Computed values

[BEEF-vdW] LaPtGa2Al(100) slab [Imm2, orthorhombic], d_slab = 12.8 Å (remark: doubtful: it includes the strain energy of another functional's geometry): E_surf = 1.18 J/m2
[DFT-PBEsol] RaCa2Sb2 [P-3m1], (10-11) surface, 11.9 Å film: E_surf = 0.40 J/m2
[DFT (LDA)] B4 MgS(11-20) slab, d_slab = 6.0 Å (remark: doubtful: it includes the strain energy of another functional's geometry): E_surf = 0.76 J/m2
[DFT-PBEsol] Ag2Pd3Sn(010) slab [C2/m, monoclinic], d_slab = 8.3 Å: E_surf = 1.38 J/m2
[rev-vdW-DF2] Ta2Au(100) slab [Fmmm, orthorhombic], d_slab = 9.1 Å (remark: doubtful: it includes the strain energy of another functional's geometry): E_surf = 2.61 J/m2
[DFT-HSE06] Mg6SSe5(010) slab [C2/m, monoclinic], d_slab = 5.7 Å: E_surf = 0.87 J/m2
[rev-vdW-DF2] LaCN2F [P21/m], (110) surface, 6.3 Å film (remark: doubtful: it includes the strain energy of another functional's geometry): E_surf = 0.71 J/m2
[PET-OMat-S (machine-learned potential)] Ag2Cr2SiS6(010) slab [C2/m, monoclinic], d_slab = 15.4 Å (remark: not the ground state): E_surf = 0.56 J/m2